Sr₆Mg₂N (Fm3̄m, No. 225) by r²SCAN -> average atomic basin volume of strontium from Bader analysis 27.4 Å3, average atomic basin volume of magnesium from Bader analysis 70.7 Å3, average atomic basin volume of nitrogen from Bader analysis 21.9 Å3
L12 Cu₃Ag by r²SCAN -> average atomic basin volume of copper from Bader analysis 12.1 Å3, average atomic basin volume of silver from Bader analysis 15.6 Å3
Mn₃FeIr₄ (Pmmm, No. 47) by r²SCAN -> average atomic basin volume of manganese from Bader analysis 9.5 Å3, average atomic basin volume of iron from Bader analysis 9.7 Å3, average atomic basin volume of iridium from Bader analysis 17.5 Å3
Sr₂Ni₃Sn₂ (Pmma, No. 51) by r²SCAN -> average atomic basin volume of strontium from Bader analysis 21.0 Å3, average atomic basin volume of nickel from Bader analysis 17.5 Å3, average atomic basin volume of tin from Bader analysis 31.8 Å3
V₃Cr₂Ga₂ (C2/m, No. 12) by r²SCAN -> average atomic basin volume of vanadium from Bader analysis 12.0 Å3, average atomic basin volume of chromium from Bader analysis 13.3 Å3, average atomic basin volume of gallium from Bader analysis 16.4 Å3
Y4N3 (Pm-3m) by r²SCAN -> average atomic basin volume of yttrium from Bader analysis 15.7 Å3, average atomic basin volume of nitrogen from Bader analysis 16.6 Å3
BaMgMnTe₃ (Cmcm, No. 63) by r2SCAN+rVV10 -> average atomic basin volume of barium from Bader analysis 28.4 Å3, average atomic basin volume of magnesium from Bader analysis 7.0 Å3, average atomic basin volume of manganese from Bader analysis 15.2 Å3, average atomic basin volume of tellurium from Bader analysis 44.9 Å3
Zr₅TaSb₂ (I4/mcm, No. 140) by r²SCAN -> average atomic basin volume of zirconium from Bader analysis 17.9 Å3, average atomic basin volume of tantalum from Bader analysis 26.5 Å3, average atomic basin volume of antimony from Bader analysis 31.3 Å3
C₁₀H₁₁N₃OS (P1̄, No. 2) by r2SCAN+rVV10 -> average atomic basin volume of carbon from Bader analysis 9.2 Å3, average atomic basin volume of hydrogen from Bader analysis 6.6 Å3, average atomic basin volume of oxygen from Bader analysis 12.6 Å3, average atomic basin volume of nitrogen from Bader analysis 13.9 Å3, average atomic basin volume of sulfur from Bader analysis 31.3 Å3
Sc₃ZrN₄ (Cmmm, No. 65) by r²SCAN -> average atomic basin volume of scandium from Bader analysis 8.8 Å3, average atomic basin volume of zirconium from Bader analysis 10.9 Å3, average atomic basin volume of nitrogen from Bader analysis 13.7 Å3
Mg2PdAgAu4 (P4/mmm) by r²SCAN -> average atomic basin volume of magnesium from Bader analysis 5.6 Å3, average atomic basin volume of palladium from Bader analysis 18.4 Å3, average atomic basin volume of silver from Bader analysis 18.1 Å3, average atomic basin volume of gold from Bader analysis 21.8 Å3
Cs₄Na₂BiAs (P6̄m2, No. 187) by r2SCAN+rVV10 -> average atomic basin volume of cesium from Bader analysis 43.1 Å3, average atomic basin volume of sodium from Bader analysis 14.4 Å3, average atomic basin volume of bismuth from Bader analysis 72.8 Å3, average atomic basin volume of arsenic from Bader analysis 62.2 Å3
Pt12In3Sn (P4/mmm) by r²SCAN -> average atomic basin volume of platinum from Bader analysis 17.3 Å3, average atomic basin volume of indium from Bader analysis 12.8 Å3, average atomic basin volume of tin from Bader analysis 13.4 Å3
Fe₃Al₈ (C2/c, No. 15) by r²SCAN -> average atomic basin volume of iron from Bader analysis 26.4 Å3, average atomic basin volume of aluminum from Bader analysis 8.7 Å3
Sr2GaAsTe5 (Cmc21) by r2SCAN+rVV10 -> average atomic basin volume of strontium from Bader analysis 20.4 Å3, average atomic basin volume of gallium from Bader analysis 17.4 Å3, average atomic basin volume of arsenic from Bader analysis 20.9 Å3, average atomic basin volume of tellurium from Bader analysis 41.1 Å3
Hf₆Fe₅Rh (Immm, No. 71) by r²SCAN -> average atomic basin volume of hafnium from Bader analysis 13.9 Å3, average atomic basin volume of iron from Bader analysis 17.0 Å3, average atomic basin volume of rhodium from Bader analysis 21.4 Å3
Ba₂Mg₆AgGa (R3̄m, No. 166) by r²SCAN -> average atomic basin volume of barium from Bader analysis 34.8 Å3, average atomic basin volume of magnesium from Bader analysis 15.0 Å3, average atomic basin volume of silver from Bader analysis 65.1 Å3, average atomic basin volume of gallium from Bader analysis 66.2 Å3
Rb₃Hg₄F₁₂ (Im3̄, No. 204) by r²SCAN -> average atomic basin volume of rubidium from Bader analysis 25.3 Å3, average atomic basin volume of mercury from Bader analysis 17.4 Å3, average atomic basin volume of fluorine from Bader analysis 15.5 Å3
VNi (Pmma, No. 51) by r²SCAN -> average atomic basin volume of vanadium from Bader analysis 10.2 Å3, average atomic basin volume of nickel from Bader analysis 13.4 Å3
Cu₄Au₃ (I4/mmm, No. 139) by r²SCAN -> average atomic basin volume of copper from Bader analysis 11.2 Å3, average atomic basin volume of gold from Bader analysis 18.1 Å3
TiNbRhIr (I4̄m2, No. 119) by r²SCAN -> average atomic basin volume of titanium from Bader analysis 9.4 Å3, average atomic basin volume of niobium from Bader analysis 13.2 Å3, average atomic basin volume of rhodium from Bader analysis 17.7 Å3, average atomic basin volume of iridium from Bader analysis 21.1 Å3
Y₂PtAl₆Si₄ (R3̄m, No. 166) by r²SCAN -> average atomic basin volume of yttrium from Bader analysis 16.3 Å3, average atomic basin volume of platinum from Bader analysis 39.1 Å3, average atomic basin volume of aluminum from Bader analysis 7.6 Å3, average atomic basin volume of silicon from Bader analysis 33.9 Å3
GdAgP4O12 (P21/c) by r²SCAN -> average atomic basin volume of silver from Bader analysis 19.5 Å3, average atomic basin volume of gadolinium from Bader analysis 14.2 Å3, average atomic basin volume of phosphorus from Bader analysis 2.8 Å3, average atomic basin volume of oxygen from Bader analysis 15.3 Å3
Sc₂CrPd₉ (P4/mmm, No. 123) by r²SCAN -> average atomic basin volume of scandium from Bader analysis 9.8 Å3, average atomic basin volume of chromium from Bader analysis 11.0 Å3, average atomic basin volume of palladium from Bader analysis 17.1 Å3
Zr₃P (P4₂/n, No. 86) by r²SCAN -> average atomic basin volume of zirconium from Bader analysis 18.7 Å3, average atomic basin volume of phosphorus from Bader analysis 22.9 Å3
W₂Ni₈Pt (C2/m, No. 12) by r²SCAN -> average atomic basin volume of tungsten from Bader analysis 13.2 Å3, average atomic basin volume of nickel from Bader analysis 10.9 Å3, average atomic basin volume of platinum from Bader analysis 16.3 Å3
AuGa₅Te₈ (P4̄2m, No. 111) by r2SCAN+rVV10 -> average atomic basin volume of gold from Bader analysis 28.7 Å3, average atomic basin volume of gallium from Bader analysis 18.3 Å3, average atomic basin volume of tellurium from Bader analysis 38.1 Å3
HfMnGa (P6₃/mmc, No. 194) by r²SCAN -> average atomic basin volume of hafnium from Bader analysis 15.6 Å3, average atomic basin volume of manganese from Bader analysis 15.5 Å3, average atomic basin volume of gallium from Bader analysis 19.4 Å3
BiMnSe₂Cl (C2/m, No. 12) by r2SCAN+rVV10 -> average atomic basin volume of bismuth from Bader analysis 24.6 Å3, average atomic basin volume of manganese from Bader analysis 12.2 Å3, average atomic basin volume of selenium from Bader analysis 28.6 Å3, average atomic basin volume of chlorine from Bader analysis 29.7 Å3
Sc₂Co₅CuB₂ (P4/mbm, No. 127) by r²SCAN -> average atomic basin volume of scandium from Bader analysis 9.4 Å3, average atomic basin volume of cobalt from Bader analysis 12.3 Å3, average atomic basin volume of copper from Bader analysis 12.8 Å3, average atomic basin volume of boron from Bader analysis 8.4 Å3
SrNiGe₂Si (I4mm, No. 107) by r²SCAN -> average atomic basin volume of strontium from Bader analysis 17.2 Å3, average atomic basin volume of nickel from Bader analysis 15.5 Å3, average atomic basin volume of germanium from Bader analysis 19.6 Å3, average atomic basin volume of silicon from Bader analysis 19.8 Å3
MnPt8Cu2 (C2/m) by r²SCAN -> average atomic basin volume of manganese from Bader analysis 9.4 Å3, average atomic basin volume of platinum from Bader analysis 16.3 Å3, average atomic basin volume of copper from Bader analysis 10.3 Å3